Relaxed structures from a DFT study of interstitial O near the interface of HfO2/SiO2 on Si(110)

They can include metastable forms and reference structures, such as a clean host or a free molecule. Learned potentials proposed many of the starting structures, and made any amorphous part.

A periodic cell (H4Hf34O131Si122, charge -2), relaxed in r2SCAN:
291
Lattice="10.8885 0 0 0 11.549 0 -0.6497 0.8591 35.8661" pbc="T T T"
Si 2.41 5.853 0.165
Si 6.761 3.953 0.323
Si 8.023 5.992 0.262
Si 1.185 7.909 0.302
Si 6.714 7.969 0.252
Si 2.551 9.862 0.251
Si 7.915 10.028 0.331
Si 1.232 0.223 0.548
Si 6.504 0.365 0.51
Si 8.105 2.042 0.503
Si 2.592 2.129 0.457
Si 1.115 3.938 0.521
Si 3.934 5.958 2.071
Si 5.313 7.904 2.18
Si 3.894 9.798 2.219
Si 5.36 4.059 2.251
Si 9.336 5.971 2.255
Si 10.723 7.91 2.25
Si 9.326 9.846 2.264
Si 5.193 0.201 2.391
Si 10.768 0.161 2.437
Si 9.439 2.091 2.403
Si 3.935 2.172 2.362
Si 10.699 4.05 2.428
Si 2.598 5.982 4.106
Si 6.647 0.175 4.241
Si 6.673 4.057 4.204
Si 8.01 5.989 4.197
Si 1.19 7.888 4.17
Si 6.623 7.892 4.162
Si 2.573 9.791 4.194
Si 8.01 9.801 4.226
Si 1.243 0.179 4.299
Si 7.997 2.106 4.251
Si 2.542 2.151 4.256
Si 1.208 4.085 4.293
Si 3.934 2.124 6.146
Si 5.298 4.041 6.11
Si 3.949 5.964 6.076
Si 9.361 5.987 6.129
Si 5.304 7.892 6.113
Si 10.735 7.899 6.097
Si 3.947 9.81 6.125
Si 5.293 0.196 6.157
Si 10.719 0.175 6.162
Si 9.372 2.12 6.182
Si 10.721 4.064 6.209
Si 9.334 9.807 6.197
Si 1.28 7.857 7.946
Si 6.639 4.05 8.045
Si 2.616 5.933 8.04
Si 7.968 5.989 8.024
Si 6.663 7.954 8.036
Si 1.218 11.732 8.04
Si 2.565 2.127 8.064
Si 7.997 2.121 8.109
Si 1.206 4.046 8.132
Si 2.584 9.812 8.059
Si 6.663 11.716 8.07
Si 8.099 9.831 8.236
Si -0.079 7.79 9.8
Si 9.409 5.952 9.87
Si 5.25 7.895 9.929
Si -0.175 11.702 9.901
Si 9.411 2.087 10.019
Si 3.892 2.176 10.011
Si 5.307 4.066 9.994
Si 3.911 9.833 10.035
Si 5.244 11.779 9.953
Si -0.169 4.043 10.075
Si 3.895 5.962 10.054
Si 9.568 9.705 10.353
Si 2.379 2.26 11.85
Si 6.859 4.059 11.806
Si 8.104 6.037 11.79
Si 6.676 7.9 11.777
Si 1.183 11.818 11.762
Si 0.978 8.097 11.898
O 10.456 9.312 11.905
Si 6.594 11.819 11.859
Si 8.092 2.069 11.985
Si 2.469 6.149 11.98
Si 2.533 9.879 11.978
Si 7.907 9.881 12.017
Si 1.056 4.17 12.118
Si 5.368 4.149 13.538
Si 5.122 0.486 13.643
Si 3.825 2.393 13.614
Si 5.386 8.01 13.69
Si 4.115 9.943 13.748
Si -0.096 11.691 13.694
Si 4.033 6.043 13.779
Si 9.243 5.963 13.834
Si 9.57 9.631 13.754
Si -0.066 7.692 13.958
Si 9.252 1.87 14.099
Si 10.441 3.98 14.122
O 1.255 11.893 14.711
H 5.903 0.781 14.851
H 8.186 6.096 14.883
O 6.383 8.329 14.972
O 3.271 2.831 15.155
O 5.629 4.01 15.226
O 3.483 5.526 15.303
O 8.787 9.446 15.3
O 8.271 1.462 15.42
O 0.866 7.598 15.361
O 3.836 9.705 15.387
O 0.259 4.228 15.655
Si 4.094 4.09 15.834
Si 7.32 9.254 15.898
O 6.796 10.786 16.151
Si 1.268 11.495 16.253
O 0.509 10.073 16.365
Si 7.601 0.575 16.609
Si 0.99 8.555 16.634
Si 3.47 9.913 16.916
O 2.704 11.346 16.985
O 0.462 1.044 17.079
Si -0.115 4.5 17.179
O 7.22 8.508 17.347
O 2.483 8.657 17.271
O 4.04 3.976 17.443
O 9.428 5.402 17.375
O 6.535 1.428 17.532
O 8.75 11.637 17.675
O 0.006 8.041 17.789
O 10.425 3.161 18.023
O 1.065 5.239 18.034
O 4.563 9.946 18.129
Si 0.46 1.911 18.404
Si 8.654 5.766 18.717
O 7.06 5.88 18.657
O 1.927 2.303 19.011
Si 6.512 1.804 19.106
Hf 6.852 7.95 19.137
O 8.975 7.341 19.194
Hf 3.637 3.721 19.325
Si 10.481 7.999 19.311
O 7.315 3.161 19.367
Hf 9.108 11.142 19.508
Si 1.237 5.525 19.636
O -0.136 1.043 19.685
O 4.998 2.068 19.75
O 4.767 7.908 19.666
Si 4.218 9.486 19.66
O 2.824 5.585 19.882
O 7.692 9.624 19.915
O 7.242 0.615 19.994
O 10.366 9.442 20.043
O 9.003 4.995 20.105
O 0.549 6.942 20.077
O 2.716 9.799 20.124
O 0.579 4.326 20.505
O 5.015 4.78 20.491
Hf 6.992 4.564 20.723
O 5.192 10.115 20.792
O 6.683 6.72 21.025
Hf 1.595 1.498 21.07
O 2.985 2.975 21.144
Hf 4.475 6.637 21.391
Hf 6.893 10.758 21.613
O 9.017 11.299 21.564
O 3.162 12.045 21.778
Hf 10.088 4.66 21.93
Hf 4.58 2.113 21.957
O 3.076 7.969 22.02
O 0.716 11.222 22.009
O 6.375 3.074 22.068
O 9.527 7.457 22.114
Hf 2.474 10.012 22.125
Hf 9.973 9.442 22.256
O 8.064 5.026 22.541
O 7.785 9.224 22.645
O 5.645 12.023 22.63
O 9.428 2.877 22.691
O 0.999 2.187 22.837
O 3.391 5.581 22.798
Hf 7.71 7.129 22.811
O 0.508 5.557 23
O 0.936 8.794 22.95
O 5.586 7.414 23.108
Hf 10.126 0.889 23.225
Hf 1.775 6.992 23.443
O 3.745 2.892 23.727
Hf 7.565 2.92 23.747
O 3.763 10.036 23.755
O 8.218 0.983 23.903
O 9.801 10.515 23.921
O 5.965 4.692 24.448
Hf 3.998 4.829 24.524
Hf 4.852 8.507 24.61
O 6.258 10.145 24.631
Hf 4.945 11.696 24.568
Hf 1.89 2.305 24.738
O 6.034 1.887 24.8
O 8.318 6.717 24.755
O 3.308 7.14 24.84
O 0.168 1.171 25.015
O 3.104 0.775 25.259
O 2.062 4.286 25.267
O 0.669 6.818 25.362
Hf 8.254 10.559 25.39
O 7.943 3.529 25.651
Hf 7.13 5.457 26.012
O 5.851 7.098 25.998
O 9.665 9.209 25.993
Hf 9.776 7.335 26.116
O 8.858 12.039 26.486
O 3.877 5.422 26.643
O 4.486 9.248 26.6
O 5.24 11.819 26.635
Hf 6.431 2.353 26.739
Hf 1.733 5.686 26.795
O 1.585 2.062 26.889
Hf -0.124 12.082 27.043
O 7.348 9.859 27.066
O 4.383 2.578 27.178
O 8.557 6.146 27.336
Hf 3.238 0.806 27.411
O 6.216 4.283 27.409
O 1.723 10.847 27.373
Hf 4.444 7.349 27.453
O 0.125 4.676 27.558
O 2.429 7.555 27.604
Hf 5.706 10.217 27.917
O -0.143 7.422 27.983
Hf 1.102 9.047 28.257
Hf 4.378 4.188 28.415
O 6.792 1.646 28.519
O -0.451 1.768 28.482
O 2.439 4.568 28.474
O 10.363 10.457 28.452
Hf 1.023 3.051 28.703
O 5.345 8.507 28.933
Hf 9.756 5.679 28.975
O 4.883 6.067 29.022
O 4.279 11.45 29.018
O 2.619 1.846 29.266
O 8.013 11.295 29.646
O 8.239 4.626 29.726
Si 9.479 10.634 29.81
Si 7.292 1.163 29.965
O 0.177 4.35 30.123
O 1.716 8.976 30.066
O 4.682 3.302 30.298
O 9.172 9.158 30.287
Hf 4.092 1.152 30.6
O 8.329 2.195 30.619
O 9.734 6.744 30.641
Hf 5.341 7.216 30.633
O -0.497 11.466 30.846
O 6.018 0.916 30.92
O 7.21 7.523 31.033
Si 8.161 3.744 31.071
Si 8.77 7.901 31.195
O 3.976 8.405 31.355
Si 2.379 8.479 31.48
O 0.41 2.302 31.593
Si 0.044 3.89 31.693
Si 5.178 4.041 31.71
O 4.811 5.589 31.702
O 6.777 3.902 31.879
O 1.795 7.019 31.863
Si -0.24 0.885 32.102
O 9.383 4.078 32.104
O 3.279 11.749 32.1
O 1.109 4.642 32.641
O 8.991 8.357 32.727
O 1.974 9.49 32.659
O 4.409 3.072 32.784
O 9.27 1.109 32.905
Si 2.267 11.01 33.13
O 0.85 11.773 33.071
Si 1.284 6.189 33.151
O -0.196 6.618 33.596
Si 9.586 7.687 34.058
Si 4.355 3.038 34.429
O 2.267 6.416 34.433
Si 8.969 1.149 34.492
O 2.746 10.941 34.68
O 8.147 2.491 34.895
O 2.81 3.053 34.897
O 5.127 4.393 34.899
O 8.426 6.897 34.851
O -0.596 8.838 34.943
H 5.166 8.803 34.92
O 8.193 11.324 34.881
O 5.043 1.671 34.971
O -0.487 1.26 35.188
H -0.468 4.628 35.235

A periodic cell (H4Hf34O131Si122), relaxed in r2SCAN:
291
Lattice="10.8885 0 0 0 11.549 0 -0.6497 0.8591 35.8661" pbc="T T T"
Si 2.392 5.856 0.158
Si 6.7 7.976 0.247
Si 2.537 9.868 0.242
Si 6.749 3.963 0.326
Si 8.01 6.001 0.255
Si 1.172 7.914 0.309
Si 7.894 10.036 0.328
Si 1.221 0.23 0.547
Si 6.488 0.377 0.513
Si 2.575 2.139 0.451
Si 8.092 2.05 0.5
Si 1.095 3.944 0.519
Si 3.916 5.968 2.068
Si 5.295 7.913 2.172
Si 3.877 9.807 2.216
Si 5.346 4.074 2.256
Si 9.323 5.983 2.256
Si 10.713 7.919 2.273
Si 9.317 9.856 2.261
Si 5.172 0.211 2.393
Si 10.754 0.174 2.44
Si 9.423 2.102 2.403
Si 3.922 2.185 2.359
Si 10.683 4.059 2.428
Si 2.58 5.993 4.1
Si 6.627 0.191 4.239
Si 7.973 2.124 4.247
Si 6.648 4.078 4.213
Si 7.997 6.003 4.196
Si 1.179 7.899 4.199
Si 6.604 7.899 4.154
Si 2.557 9.802 4.192
Si 7.982 9.814 4.205
Si 1.234 0.193 4.297
Si 2.532 2.164 4.252
Si 1.195 4.095 4.29
Si 3.918 2.143 6.147
Si 5.272 4.071 6.123
Si 3.901 5.988 6.081
Si 9.352 6.001 6.126
Si 5.268 7.902 6.093
Si 10.733 7.906 6.143
Si 3.92 9.824 6.125
Si 9.346 9.819 6.142
Si 5.268 0.207 6.151
Si 10.711 0.201 6.157
Si 9.354 2.136 6.168
Si 10.708 4.074 6.204
Si 1.199 0.2 8.042
Si 6.636 4.069 8.042
Si 2.557 5.969 8.046
Si 7.981 6.003 8.029
Si 6.596 7.904 8.03
Si 6.622 0.215 8.074
Si 2.559 2.136 8.069
Si 7.989 2.142 8.099
Si 1.191 4.056 8.126
Si 1.216 7.915 8.061
Si 2.571 9.839 8.069
Si 7.968 9.823 8.071
Si 9.393 6.014 9.902
Si 5.206 7.885 9.939
Si 10.675 11.746 9.897
Si 9.388 2.143 10.015
Si 3.913 2.166 9.998
Si 5.316 4.053 9.986
Si 3.891 5.931 10.005
Si -0.156 7.933 9.969
Si 3.901 9.848 10.038
Si 9.325 9.82 10.003
Si 5.279 11.77 10.007
Si -0.18 4.09 10.058
Si 1.17 11.805 11.734
Si 2.404 2.232 11.817
Si 6.838 4.026 11.808
Si 8.064 6.004 11.795
Si 6.617 7.842 11.788
Si 1.238 7.892 11.866
Si 7.951 9.754 11.938
Si 6.683 11.776 11.9
Si 8.118 2.08 12
Si 2.524 5.955 11.958
Si 2.505 9.878 11.973
Si 1.008 4.098 12.113
Si 5.357 4.125 13.534
Si 5.15 0.459 13.635
Si 3.829 2.361 13.603
Si 0.048 0.534 13.722
Si 5.286 8.003 13.693
Si 4.012 6.005 13.79
Si 9.266 6.027 13.794
Si -0.031 7.728 13.791
Si 4.064 9.963 13.753
Si 9.312 9.413 13.867
Si 9.233 2.06 14.136
O 9.956 10.865 14.148
Si 10.439 4.086 14.159
O 1.373 0.512 14.722
H 5.806 0.716 14.923
H 8.28 6.24 14.889
O 3.28 2.795 15.133
O 6.161 8.293 15.051
O 5.618 3.995 15.206
O 0.882 7.751 15.195
O 3.457 5.481 15.286
O 8.636 8.956 15.285
O 8.293 1.511 15.407
O 3.79 9.798 15.378
O 0.286 4.293 15.651
Si 4.088 4.053 15.846
Si 7.182 9.144 15.96
O 6.953 10.756 16.013
O 0.541 10.15 16.276
Si 1.301 11.574 16.257
Si 7.669 0.559 16.594
Si 0.973 8.621 16.55
Si 3.446 9.939 16.933
O 2.705 11.383 17.029
O 0.462 1.106 17.058
Si -0.097 4.537 17.193
O 2.455 8.67 17.212
O 4.038 3.94 17.436
O 9.433 5.418 17.354
O 7.071 8.503 17.415
O 6.562 1.359 17.506
O 8.815 11.61 17.633
O -0.04 8.087 17.668
O 10.441 3.194 18.017
O 1.097 5.279 18.002
O 4.551 9.937 18.115
Si 0.47 1.941 18.414
Si 8.663 5.774 18.709
O 7.071 5.89 18.654
O 1.938 2.316 19.009
Si 6.524 1.783 19.085
O 9.005 7.35 19.157
Hf 6.859 7.934 19.245
Si 10.503 8.032 19.224
O 7.313 3.155 19.314
Hf 3.659 3.712 19.35
Hf 9.132 11.143 19.505
Si 1.276 5.571 19.61
O -0.126 1.053 19.672
O 5.012 2.046 19.725
O 4.775 7.9 19.68
Si 4.245 9.482 19.664
O 2.862 5.592 19.862
O 7.748 9.621 19.914
O 7.272 0.609 19.97
O 0.615 7.017 19.977
O 10.402 9.463 19.976
O 9.013 4.991 20.086
O 2.75 9.804 20.133
O 0.596 4.395 20.479
O 5.036 4.761 20.5
Hf 7.015 4.536 20.712
O 5.261 10.11 20.753
O 6.702 6.698 21.03
Hf 1.623 1.464 21.074
O 3.007 2.956 21.139
Hf 4.484 6.621 21.415
O 9.046 11.294 21.549
Hf 6.934 10.764 21.626
O 3.191 12.027 21.786
Hf 10.108 4.664 21.925
Hf 4.604 2.102 21.974
O 6.41 3.046 22.048
O 3.091 7.957 22.024
O 0.736 11.2 21.992
O 9.546 7.432 22.085
Hf 2.493 9.993 22.141
Hf 9.998 9.423 22.233
O 8.085 5.013 22.53
O 7.807 9.201 22.618
O 5.665 12.008 22.627
O 9.46 2.872 22.681
O 1.027 2.165 22.825
O 3.403 5.565 22.803
Hf 7.74 7.11 22.825
O 0.949 8.776 22.947
O 0.526 5.548 23.005
O 5.61 7.398 23.105
Hf 10.148 0.876 23.224
Hf 1.79 6.978 23.462
O 3.771 2.882 23.722
Hf 7.593 2.912 23.744
O 3.79 10.019 23.756
O 8.24 0.972 23.882
O 9.808 10.488 23.895
O 5.993 4.682 24.441
Hf 4.025 4.824 24.535
Hf 4.885 8.492 24.618
O 6.292 10.129 24.622
Hf 4.975 11.68 24.574
Hf 1.914 2.292 24.74
O 6.061 1.875 24.792
O 8.35 6.719 24.758
O 3.339 7.122 24.841
O 0.193 1.148 25.008
O 3.133 0.765 25.256
O 2.088 4.273 25.268
O 0.692 6.81 25.369
Hf 8.284 10.539 25.399
O 7.97 3.517 25.646
Hf 7.16 5.442 26.017
O 5.876 7.082 25.998
O 9.719 9.216 26.003
Hf 9.804 7.338 26.129
O 8.875 12.031 26.48
O 3.901 5.41 26.647
O 4.517 9.237 26.599
O 5.273 11.806 26.635
Hf 6.458 2.337 26.737
Hf 1.757 5.673 26.803
O 1.603 2.048 26.884
Hf -0.103 12.068 27.045
O 7.376 9.829 27.064
O 4.407 2.564 27.175
O 8.582 6.139 27.338
Hf 3.259 0.793 27.409
O 6.241 4.269 27.404
O 1.743 10.837 27.372
Hf 4.467 7.337 27.456
O 0.146 4.668 27.565
O 2.453 7.544 27.609
Hf 5.737 10.204 27.919
O -0.122 7.415 27.994
Hf 1.125 9.041 28.261
Hf 4.403 4.174 28.414
O 6.807 1.64 28.523
O -0.429 1.753 28.484
O 2.464 4.554 28.474
O -0.503 10.452 28.462
Hf 1.041 3.042 28.698
O 5.362 8.499 28.938
Hf 9.776 5.67 28.982
O 4.909 6.054 29.024
O 4.299 11.434 29.015
O 2.637 1.831 29.261
O 8.027 11.286 29.647
O 8.255 4.621 29.73
Si 9.495 10.626 29.814
Si 7.305 1.154 29.968
O 0.196 4.333 30.131
O 1.736 8.977 30.074
O 4.692 3.287 30.303
O 9.187 9.15 30.291
Hf 4.105 1.136 30.59
O 8.343 2.186 30.626
Hf 5.357 7.209 30.633
O 9.753 6.732 30.656
O 6.031 0.906 30.924
O -0.489 11.458 30.86
O 7.225 7.513 31.046
Si 8.172 3.736 31.073
Si 8.784 7.892 31.196
O 3.991 8.394 31.369
Si 2.396 8.479 31.485
O 0.423 2.294 31.625
Si 0.053 3.881 31.701
Si 5.19 4.036 31.706
O 4.821 5.583 31.705
O 6.787 3.891 31.884
O 1.798 7.024 31.878
Si -0.234 0.878 32.111
O 9.391 4.071 32.113
O 3.277 11.761 32.111
O 1.104 4.645 32.66
O 9.003 8.357 32.733
O 1.992 9.487 32.673
O 4.414 3.084 32.796
O 9.27 1.103 32.913
Si 2.268 11.011 33.13
O 0.841 11.76 33.099
Si 1.287 6.191 33.156
O -0.18 6.631 33.642
Si 9.582 7.69 34.064
Si 4.341 3.051 34.427
O 2.272 6.412 34.449
Si 8.954 1.154 34.488
O 2.744 10.944 34.691
O 8.127 2.493 34.899
O 2.796 3.065 34.904
O 5.103 4.405 34.926
O 8.417 6.896 34.858
H 5.141 8.812 34.926
O 8.178 11.33 34.893
O 5.021 1.685 34.99
O -0.635 8.842 34.984
O -0.515 1.274 35.215
H -0.502 4.628 35.249

A periodic cell (H4Hf34O131Si122), relaxed in r2SCAN:
291
Lattice="10.8885 0 0 0 11.549 0 -0.6497 0.8591 35.8661" pbc="T T T"
Si 2.422 5.854 0.146
Si 8.039 5.997 0.244
Si 6.734 7.974 0.229
Si 2.559 9.869 0.228
Si 6.777 3.961 0.312
Si 1.202 7.911 0.298
Si 7.931 10.033 0.321
Si 2.607 2.138 0.447
Si 1.244 0.236 0.512
Si 6.521 0.373 0.502
Si 8.119 2.052 0.491
Si 1.128 3.943 0.512
Si 3.95 5.966 2.055
Si 5.381 4.075 2.243
Si 9.36 5.978 2.242
Si 5.33 7.91 2.154
Si 3.912 9.803 2.195
Si 3.962 2.185 2.345
Si 10.749 7.913 2.263
Si 9.349 9.846 2.252
Si 5.207 0.207 2.381
Si 10.778 0.171 2.39
Si 9.455 2.103 2.391
Si 10.719 4.056 2.42
Si 2.62 5.989 4.093
Si 6.644 7.891 4.133
Si 1.277 0.189 4.224
Si 6.668 0.188 4.224
Si 8.009 2.125 4.237
Si 2.574 2.162 4.234
Si 6.689 4.08 4.197
Si 8.04 5.999 4.182
Si 1.217 7.893 4.188
Si 2.596 9.796 4.168
Si 8.018 9.806 4.196
Si 1.234 4.091 4.28
Si 5.313 0.203 6.134
Si 10.745 0.199 6.06
Si 3.973 2.146 6.121
Si 5.324 4.072 6.112
Si 3.944 5.983 6.077
Si 9.393 5.995 6.116
Si 5.317 7.892 6.074
Si 10.773 7.9 6.133
Si 3.973 9.812 6.095
Si 9.387 9.814 6.129
Si 9.394 2.136 6.158
Si 10.753 4.072 6.198
Si 1.283 0.201 7.879
Si 2.615 2.144 8.033
Si 6.679 4.062 8.043
Si 8.027 5.994 8.024
Si 6.646 7.896 8.012
Si 2.623 9.825 8.03
Si 6.67 0.21 8.056
Si 8.041 2.135 8.105
Si 1.237 4.054 8.124
Si 2.606 5.97 8.052
Si 1.257 7.91 8.051
Si 8.017 9.817 8.07
Si -0.106 11.736 9.696
Si 9.44 6.003 9.899
Si 5.279 7.888 9.935
Si 9.451 2.107 10.021
Si 3.947 2.157 9.983
Si 5.351 4.05 9.989
Si 3.934 5.939 10.025
Si -0.113 7.927 9.963
Si 3.954 9.835 10.002
Si 9.402 9.841 9.989
Si 5.314 11.764 9.976
Si -0.142 4.072 10.058
Si 1.269 11.753 11.531
Si 2.434 2.207 11.811
Si 6.88 4.027 11.813
Si 8.113 6.008 11.795
Si 6.72 7.886 11.777
Si 1.264 7.888 11.876
Si 2.574 9.845 11.945
Si 6.7 11.779 11.873
Si 8.143 2.067 12.013
Si 2.546 5.942 11.984
Si 8.058 9.824 11.97
Si 1.031 4.065 12.126
O -0.099 11.8 12.449
Si 5.394 4.104 13.547
Si 5.165 0.439 13.614
Si 3.858 2.349 13.592
Si 5.375 7.991 13.671
Si 4.119 9.924 13.749
Si 4.063 5.996 13.796
Si 9.311 6.029 13.801
Si -0.037 7.814 13.802
Si 9.406 9.616 13.97
Si 10.476 11.7 14.025
Si 10.441 4.015 14.185
Si 9.097 1.993 14.266
O 1.106 11.812 14.702
H 5.846 0.711 14.88
H 8.31 6.244 14.884
O 6.303 8.293 14.992
O 3.284 2.781 15.117
O 5.628 3.964 15.224
O 0.871 7.843 15.21
O 3.492 5.475 15.291
O 8.721 9.124 15.393
O 3.866 9.712 15.38
O 8.06 1.639 15.523
O 0.271 4.264 15.682
Si 4.092 4.032 15.851
Si 7.215 9.178 15.978
O 6.882 10.772 16.066
Si 1.234 11.532 16.286
O 0.412 10.153 16.509
Si 0.935 8.621 16.617
Si 7.53 0.596 16.671
Si 3.456 9.928 16.907
O 2.705 11.371 16.91
O 0.495 1.163 17.039
Si -0.136 4.521 17.216
O 2.437 8.695 17.221
O 4.014 3.918 17.443
O 9.393 5.403 17.36
O 7.057 8.498 17.412
O 6.399 1.327 17.592
O -0.022 7.97 17.715
O 8.735 11.688 17.663
O 10.395 3.183 18.047
O 1.052 5.261 18.035
O 4.522 9.963 18.125
Si 0.451 1.946 18.427
Si 8.623 5.767 18.714
O 7.032 5.888 18.661
O 1.913 2.326 19.029
Si 6.458 1.783 19.152
O 8.964 7.343 19.168
Hf 6.825 7.938 19.245
O 7.256 3.155 19.331
Si 10.47 8 19.262
Hf 3.626 3.721 19.365
Hf 9.097 11.142 19.515
Si 1.231 5.547 19.642
O -0.137 1.03 19.663
O 4.742 7.915 19.682
Si 4.214 9.499 19.672
O 4.957 2.052 19.796
O 2.818 5.589 19.879
O 7.709 9.63 19.912
O 7.236 0.621 20.022
O 0.558 6.979 20.044
O 10.37 9.45 19.974
O 8.978 4.985 20.091
O 2.719 9.823 20.142
O 0.559 4.358 20.502
O 5.003 4.782 20.504
Hf 6.978 4.548 20.724
O 5.227 10.121 20.769
O 6.674 6.713 21.035
Hf 1.591 1.482 21.091
O 2.97 2.978 21.163
Hf 4.455 6.637 21.427
Hf 6.898 10.773 21.646
O 9.024 11.293 21.55
O 3.154 12.044 21.809
Hf 10.073 4.67 21.939
Hf 4.563 2.118 22.005
O 3.062 7.971 22.028
O 0.705 11.211 22.004
O 6.371 3.062 22.063
O 9.517 7.439 22.093
Hf 9.972 9.431 22.242
Hf 2.465 10.007 22.153
O 8.051 5.022 22.538
O 7.785 9.209 22.626
O 5.63 12.017 22.641
O 9.428 2.878 22.692
O 0.995 2.176 22.844
O 3.377 5.578 22.811
Hf 7.711 7.121 22.833
O 0.497 5.553 23.01
O 0.922 8.785 22.955
O 5.582 7.41 23.112
Hf 10.123 0.883 23.239
Hf 1.761 6.984 23.467
O 3.734 2.904 23.748
Hf 7.561 2.916 23.75
O 3.761 10.026 23.769
O 8.207 0.973 23.882
O 9.784 10.496 23.903
O 5.963 4.692 24.453
Hf 3.997 4.844 24.551
Hf 4.858 8.499 24.629
O 6.268 10.133 24.624
Hf 4.949 11.684 24.587
O 6.03 1.884 24.796
Hf 1.888 2.307 24.757
O 8.327 6.723 24.762
O 3.314 7.129 24.845
O 0.168 1.156 25.02
O 3.109 0.775 25.265
O 2.059 4.29 25.285
O 0.672 6.82 25.37
Hf 8.26 10.544 25.404
O 7.944 3.523 25.649
Hf 7.138 5.449 26.023
O 5.853 7.09 26.003
O 9.694 9.219 26.003
Hf 9.783 7.342 26.13
O 8.854 12.036 26.484
O 4.5 9.246 26.611
O 5.258 11.815 26.644
Hf 6.432 2.347 26.742
O 3.877 5.423 26.659
Hf 1.731 5.688 26.818
O 1.583 2.054 26.893
O 7.357 9.831 27.066
Hf -0.125 12.073 27.051
O 4.384 2.574 27.178
O 8.562 6.147 27.344
Hf 3.242 0.801 27.417
O 6.218 4.279 27.41
O 1.727 10.844 27.381
Hf 4.454 7.345 27.47
O 0.125 4.668 27.569
O 2.441 7.557 27.614
Hf 5.724 10.211 27.931
O -0.126 7.41 27.988
Hf 1.112 9.046 28.264
Hf 4.38 4.183 28.42
O 6.79 1.656 28.527
O -0.447 1.756 28.491
O 2.441 4.564 28.484
O 10.363 10.447 28.451
Hf 1.023 3.045 28.706
O 5.363 8.502 28.946
Hf 9.761 5.674 28.983
O 4.892 6.059 29.034
O 4.287 11.443 29.02
O 2.627 1.842 29.265
O 8.009 11.293 29.635
O 8.244 4.627 29.738
Si 9.473 10.626 29.804
Si 7.295 1.163 29.967
O 0.182 4.342 30.133
O 1.726 8.979 30.075
O 4.689 3.296 30.302
O 9.156 9.152 30.282
Hf 4.101 1.146 30.594
O 8.338 2.191 30.622
Hf 5.354 7.21 30.642
O 9.749 6.741 30.653
O -0.499 11.454 30.842
O 6.025 0.913 30.927
Si 8.169 3.738 31.077
O 7.22 7.508 31.068
Si 8.779 7.896 31.199
O 3.989 8.401 31.365
Si 2.394 8.474 31.48
O 0.421 2.292 31.605
Si 0.05 3.88 31.7
Si 5.19 4.039 31.707
O 4.818 5.585 31.715
O 6.786 3.894 31.89
O 1.81 7.01 31.862
Si -0.235 0.874 32.091
O 9.39 4.067 32.117
O 3.277 11.748 32.097
O 1.11 4.636 32.655
O 9.021 8.368 32.73
O 1.987 9.473 32.673
O 4.421 3.073 32.789
O 9.27 1.1 32.893
Si 1.303 6.183 33.145
Si 2.268 11.002 33.116
O 0.842 11.75 33.072
O -0.162 6.632 33.628
Si 9.604 7.692 34.055
Si 4.365 3.044 34.421
O 2.293 6.406 34.434
Si 8.985 1.163 34.474
O 2.756 10.946 34.672
O 8.442 6.89 34.844
O 8.153 2.496 34.89
O 2.822 3.061 34.897
O 5.13 4.399 34.911
H 5.178 8.809 34.907
O 8.232 11.334 34.901
O 5.05 1.679 34.981
O -0.61 8.839 34.979
O -0.465 1.309 35.158
H -0.47 4.626 35.241
